Calculated properties

r2SCAN+rVV10 gives a free-standing (110) film of 8 cation layers cut from monoclinic (P21/c) Hf0.5Zr0.5O2 (Hf and Zr in alternate planes, with 2 × (O replaced by 2 F) on each face per 38 Å² cell) (remark: not checked against measurements) a surface stress fxx (x along the 5.27 Å cell edge, tensile > 0) of -0.06 N/m, a surface stress σs perpendicular to the 5.27 Å cell vector (negative if compressive) of -0.51 N/m and an absolute value of the shear surface stress τxy with x parallel to the 5.27 Å lattice vector of 0.10 N/m. r2SCAN+rVV10 gives an unsupported 6-cation-layer (011) slab cleaved from ferroelectric o-ZrO₂ (Pca21) (polar axis c, with 1 × (F⁻ added on the positive face and O replaced by F on the negative face) per 38 Å² cell) (remark: not checked against measurements) a surface stress fxx (x along the 5.27 Å cell edge, tensile > 0) of -0.13 N/m, a surface stress σs perpendicular to the 5.27 Å cell vector (negative if compressive) of 3.50 N/m and an absolute value of the shear surface stress τxy with x parallel to the 5.27 Å lattice vector of 0.07 N/m.